Simulation summary

| Crystal | Space group | System | Functional | Heat of solution of Pt on Si's site [eV] | Heat of solution of Pt on Si's site at saturation [eV] | Change of volume by one atom of Pt on Si's site [Å³] |
|---|---|---|---|---|---|---|
| Ti2GeSi3 | Pmmn | isolated Pt solute atom | GGA-PBEsol | -1.26 | 0.27 | 1.8 |